DFT results

According to r²SCAN, o-phosphorus(V) oxide has a calculated density of 2.67 g/cm^3, an energy above the convex hull of competing phases of 6 meV/atom and a cohesive energy per atom of 5.09 eV/atom. In the lab, P2O5 (Fdd2) shows a density of 2.72 g/cm³ (O-form, orthorhombic). In the lab, P4O10 (phase not stated) shows a cohesive energy of 1612.8 kcal/mol (298 K, crystalline, thermochemical). According to r2SCAN+rVV10, Sc2Ge2SeF13 (space group P-1, triclinic) has a calculated density of 3.64 g/cm^3, an energy above the convex hull of competing phases of 63 meV/atom and a cohesive energy per atom of 4.87 eV/atom. At the r²SCAN level, Ba2Al2Te5 (space group C2/c, monoclinic) shows a calculated density of 4.69 g/cm^3, an energy above the convex hull of competing phases of 64 meV/atom and a cohesive energy per atom of 3.76 eV/atom. At the r2SCAN+rVV10 level, MgNiGe3As4 (space group P1, triclinic) shows a calculated density of 5.57 g/cm^3, an energy above the convex hull of competing phases of 141 meV/atom, a cohesive energy per atom of 3.58 eV/atom and an electronic DOS g(EF) of 0.17 per eV per atom. At the r²SCAN level, Tl3LuMg2Cd4Zn6Sc2S18 (space group P-3m1) (no spin) shows a calculated density of 4.87 g/cm^3 and a cohesive energy per atom of 3.65 eV/atom. According to r2SCAN+rVV10, YCuAlP (space group P4/nmm, tetragonal) has a calculated density of 4.86 g/cm^3, an energy above the convex hull of competing phases of 50 meV/atom, a cohesive energy per atom of 4.95 eV/atom and an electronic DOS g(EF) of 0.18 per eV per atom. According to r²SCAN, NbRh3Bi12 (space group R-3) has a calculated density of 10.18 g/cm^3, an energy above the convex hull of competing phases of 118 meV/atom, a cohesive energy per atom of 3.16 eV/atom and an electronic DOS g(EF) of 0.44 per eV per atom. According to r²SCAN, BaAg2Te2O8 (space group C2, monoclinic) has a calculated density of 5.87 g/cm^3, an energy above the convex hull of competing phases of 85 meV/atom and a cohesive energy per atom of 3.88 eV/atom. At the r2SCAN+rVV10 level, LaGa2P3 (space group Amm2, orthorhombic) shows a calculated density of 4.53 g/cm^3, an energy above the convex hull of competing phases of 63 meV/atom, a cohesive energy per atom of 4.38 eV/atom and an electronic DOS g(EF) of 0.06 per eV per atom. At the r²SCAN level, Li6Mn2ON2S (space group P-1, triclinic) shows a calculated density of 2.72 g/cm^3, an energy above the convex hull of competing phases of 69 meV/atom, a cohesive energy per atom of 3.71 eV/atom and an electronic DOS g(EF) of 0.06 per eV per atom. According to r2SCAN+rVV10, BiIrO3 (space group Pn-3, cubic) has a calculated density of 11.46 g/cm^3, an energy above the convex hull of competing phases of 206 meV/atom, a cohesive energy per atom of 4.66 eV/atom and an electronic DOS g(EF) of 0.30 per eV per atom. At the r²SCAN level, Zn3RuO5 (space group Pmn2_1, orthorhombic) shows a calculated density of 6.15 g/cm^3, an energy above the convex hull of competing phases of 33 meV/atom, a cohesive energy per atom of 4.22 eV/atom and an electronic DOS g(EF) of 0.14 per eV per atom.